We ran DLPNO-CCSD(T)/CBS//B3LYP-D4 plus ωB97M-V/SMD solvation on Si–O bond scission by water in the low-k SiOCH cluster model Si(CH$_{3}$)(OH)$_{2}$–OSiH$_{3}$ under aqueous conditions (associative route in pure H₂O, 3 explicit waters in addition to the reactants) (remark: this method missed its lab check; in ωB97M-V/SMD it lies below a neighboring minimum, so is no barrier from that side) and found that its Gibbs energy of the first transition state relative to the separated reactants (Si-O forms and 2 H transfers, 25 °C) is 114.8 kJ/mol and its Gibbs energy of the second transition state relative to the separated reactants (Si-O breaks and H transfer, 25 °C) is 110.6 kJ/mol. When Si-O bond breaking by H$_{2}$PO$_{4}$⁻(aq) in SiO$_{2}$ modeled as a Si(OSiH$_{3}$)F$_{2}$-OSiH$_{3}$ cluster (associative pathway, 3 additional explicit waters, etchant concentration 1 mol/L) is calculated with ωB97M-V/SMD//B3LYP-D4 (remark: this method missed its lab check; in ωB97M-V/SMD it lies below a neighboring minimum, so is no barrier from that side), the Gibbs energy of the first transition state relative to the separated reactants (Si-O forms, 25 °C) is 18.0 kJ/mol, the Gibbs energy of the third transition state relative to the separated reactants (H transfer, 25 °C) is 33.7 kJ/mol and the Gibbs energy of the fourth transition state relative to the separated reactants (H transfer, 25 °C) is 30.9 kJ/mol. When Ge-O bond breaking by HF$_{2}$⁻(aq) in GeO$_{2}$ modeled as a GeCl$_{3}$-OGeH$_{3}$ cluster (associative pathway, 3 additional explicit waters, etchant concentration 1 mol/L) is calculated with r2SCAN-D4/SMD//B3LYP-D4 (remark: this method missed its lab check; no saddle was found, so a constrained structure stands in for it), the Gibbs energy of the first transition state relative to the separated reactants (Ge-F forms, 25 °C) is 40.5 kJ/mol. We ran ωB97M-V/SMD//B3LYP-D4 on the oxidative attack of aqueous peroxyacetic acid on the Si–Ge bond of the Si(OSiH$_{3}$)$_{2}$(GeH$_{3}$)-GeH$_{3}$ cluster used to model SiGe below its native oxide (3 more waters included explicitly, 1 mol dm⁻³ etchant, oxidation proceeds stepwise) (remark: this method missed its lab check; in ωB97M-V/SMD it lies below a neighboring minimum, so is no barrier from that side) and found that its Gibbs energy of the first transition state relative to the separated reactants (Si-O forms and H transfer, 25 °C) is 60.7 kJ/mol. When the Ge-Ge bond-breaking step in germanium etching by aqueous F⁻ (cluster model Ge(OH)$_{3}$-GeH$_{3}$) (associative pathway, 3 additional explicit waters, etchant concentration 1 mol/L) is calculated with LC-ωPBE-D3(BJ)/SMD//B3LYP-D4 (remark: this method missed its lab check; in ωB97M-V/SMD it lies below a neighboring minimum, so is no barrier from that side), the Gibbs energy of the first transition state relative to the separated reactants (Ge-F forms, 25 °C) is 42.1 kJ/mol. We ran DLPNO-CCSD(T)/CBS//B3LYP-D4 plus ωB97M-V/SMD solvation on Ge-Si bond breaking by F⁻(aq) in SiGe modeled as a GeH$_{2}$(OH)-SiH$_{3}$ cluster (associative pathway, 3 additional explicit waters, etchant concentration 1 mol/L) (remark: this method missed its lab check; no saddle was found, so a constrained structure stands in for it) and found that its Gibbs energy of the first transition state relative to the separated reactants (Ge-F forms, 25 °C) is 70.0 kJ/mol and its Gibbs energy of the second transition state relative to the separated reactants (Ge-Si breaks, 25 °C) is 144.9 kJ/mol. When the breaking of the Ge-H bond by aqueous OH⁻ in germanium modeled as the cluster Ge(GeH$_{3}$)$_{3}$-H (extra explicit H2O: 3, etchant: 1 mol/L, pathway: direct, no adduct) is calculated with ωB97M-V/C-PCM//B3LYP-D4 (remark: this method missed its lab check; no saddle was found, so a constrained structure stands in for it), the Gibbs energy of the first transition state relative to the separated reactants (Ge-O forms and Ge-H breaks, 25 °C) is 136.8 kJ/mol. We ran LC-ωPBE-D3(BJ)/SMD//B3LYP-D4 on Si-Si bond scission by OH⁻(aq) in Si(OSiH$_{3}$)$_{2}$(SiH$_{3}$)-SiH$_{3}$ (a molecular model of Si under native oxide) (associative pathway, 3 additional explicit waters, etchant concentration 1 mol/L) (remark: this method missed its lab check; in ωB97M-V/SMD it lies below a neighboring minimum, so is no barrier from that side) and found that its Gibbs energy of the first transition state relative to the separated reactants (Si-O forms and H transfer, 25 °C) is 40.9 kJ/mol. We ran ωB97M-V/C-PCM//B3LYP-D4 on the aqueous cleavage of the Si-N bond of SiF3-NHSiH3 (a cluster model of silicon nitride) by acetic acid (associative pathway, 3 additional explicit waters, etchant concentration 1 mol/L) (remark: this method missed its lab check; no saddle was found, so a constrained structure stands in for it; in ωB97M-V/SMD it lies below a neighboring minimum, so is no barrier from that side) and found that its Gibbs energy of the first transition state relative to the separated reactants (Si-O forms, 25 °C) is 26.3 kJ/mol. We ran DLPNO-CCSD(T)/CBS//B3LYP-D4 plus ωB97M-V/SMD solvation on water attack on cluster-modeled SiO$_{2}$ (Si(OH)$_{3}$-OSi(OH)$_{3}$) with Si-O bond rupture in aqueous solution (associative route in pure H₂O, 3 explicit waters in addition to the reactants) (remark: this method missed its lab check; in ωB97M-V/SMD it lies below a neighboring minimum, so is no barrier from that side) and found that its Gibbs energy of the first transition state relative to the separated reactants (Si-O forms and 2 H transfers, 25 °C) is 88.6 kJ/mol and its Gibbs energy of the second transition state relative to the separated reactants (Si-O breaks and H transfer, 25 °C) is 88.4 kJ/mol. We ran LC-ωPBE-D3(BJ)/SMD//B3LYP-D4 on Si–Ge bond cleavage in SiH$_{2}$(GeH$_{3}$)-GeH$_{3}$ (a cluster model of SiGe) by aqueous F⁻ in the presence of NH$_{4}$⁺ (microsolvated by 3 additional H2O, c(preassociated etchant) = 1 mol/L, direct path without an adduct) (remark: this method missed its lab check; no saddle was found, so a constrained structure stands in for it) and found that its Gibbs energy of the first transition state relative to the separated reactants (Si-F forms and Si-Ge breaks, 25 °C) is 116.8 kJ/mol and its Gibbs energy of the second transition state relative to the separated reactants (Si-O forms, 25 °C) is 98.9 kJ/mol. We ran ωB97M-V/SMD//B3LYP-D4 on the GeH(OH)$_{2}$-SiH$_{3}$ + H$_{2}$O$_{2}$ reaction in water (Ge–Si bond oxidation, cluster model of SiGe) (3 more waters included explicitly, 1 mol dm⁻³ etchant, oxidation proceeds stepwise) (remark: this method missed its lab check; in ωB97M-V/SMD it lies below a neighboring minimum, so is no barrier from that side) and found that its Gibbs energy of the first transition state relative to the separated reactants (Si-O forms and 2 H transfers, 25 °C) is 80.0 kJ/mol. We ran ωB97M-V/SMD//B3LYP-D4 on the aqueous cleavage of the Si-O bond of SiF3-OSiH3 (a cluster model of SiO2) by HO2⁻ (keeping its O-O bond) (3 further explicit waters, etchant at 1 mol/L, associative path) (remark: this method missed its lab check; no saddle was found, so a constrained structure stands in for it; in ωB97M-V/SMD it lies below a neighboring minimum, so is no barrier from that side) and found that its Gibbs energy of the first transition state relative to the separated reactants (Si-O forms, 25 °C) is 16.5 kJ/mol.